First-principles data

A H interstitial defect in orthorhombic AsO5Sb [P2_12_12_1, no. 19] (in the growth limit that most favours this defect) was studied in r2SCAN with HSE06 band edges (remark: further charges may be stable), where its E_form at the VBM (q = +1) equals -2.46 eV.